Computed values

H_i near the o-HfO₂(100)/a-SiO₂ interface, on the a-SiO₂ side, 6.4 Å from interface 1, bonds: 1 O at charge +1, 1 Si at charge -1 / DFT-HSE06 (remark: one site in one model; its depth differs with its charge; this method missed its lab check; includes rebonding) / mass-weighted displacement ΔQ between the charge states (+1/-1) 9.2 amu^½ Å
HfO2 in Pca21, Al on Hf's site, net spin 2 μB at charge +1 and 1 μB at charge 0 / HISS (remark: the same atoms are lower as another defect) / mass-weighted displacement ΔQ between the charge states (+1/0) 3.28 amu^½ Å / largest displacement of an atom between the charge states (+1/0) 0.17 Å
rhombohedral perovskite lanthanum aluminum oxide, chromium-on-aluminum substitution, spin magnetic moments of 1 and 2 μB in charge states +2 and +1, respectively / HISS / mass-weighted displacement ΔQ between the charge states (+2/+1) 1.57 amu^½ Å / largest displacement of an atom between the charge states (+2/+1) 0.10 Å
diamond cubic Si in Fd-3m, interstitial C next to interstitial F, net spin 1 μB at charge 0 and 0 μB at charge -1 / DFT-HSE06 / mass-weighted displacement ΔQ between the charge states (0/-1) 0.83 amu^½ Å / largest displacement of an atom between the charge states (0/-1) 0.06 Å
indium gallium zinc oxide (InGaZnO₄) in P2/m, hafnium-fluorine pair (Hf_In–Fᵢ), cation-ordered structure, In site coordinated by 6 O, average distance 2.19 Å, total magnetic moment 0 μB for q = +2 and 1 μB for q = +1 / DFT-r2SCAN (remark: the same atoms are lower as another defect; one charge would lose its carrier to a band) / mass-weighted displacement ΔQ between the charge states (+2/+1) 5.03 amu^½ Å / largest displacement of an atom between the charge states (+2/+1) 0.60 Å
wurtzite AlN in P63mc, Zn on Al's site next to a vacancy of Al, net spin 3 μB at charge +1 and 2 μB at charge 0 / DD-r²SCAN (remark: the same atoms are lower as another defect; the spin is unsure; may be a broken-symmetry spin state) / mass-weighted displacement ΔQ between the charge states (+1/0) 2.07 amu^½ Å / largest displacement of an atom between the charge states (+1/0) 0.23 Å
gallium(III) phosphide (GaP), phosphorus-site vacancy, spin magnetic moments of 1 and 0 μB in charge states 0 and -1, respectively / DFT-r2SCAN (remark: one charge is never the lowest (negative U)) / mass-weighted displacement ΔQ between the charge states (0/-1) 8.45 amu^½ Å / largest displacement of an atom between the charge states (0/-1) 0.75 Å
germanium (Ge), bismuth-sulfur pair (Bi_Ge–S_Ge), spin magnetic moments of 0 and 1 μB in charge states +1 and 0, respectively / HISS (remark: it has rearranged away from the named sites; one charge is never the lowest (negative U)) / mass-weighted displacement ΔQ between the charge states (+1/0) 3.99 amu^½ Å / largest displacement of an atom between the charge states (+1/0) 0.27 Å